Computed values

compound, space group, functional, computed band gap [eV]
SrScAs, P4/nmm, vdW-DF3-opt2, 0.00
Sr6Mg3Zn2Cu, Cmmm, DFT-HSE06, 0.00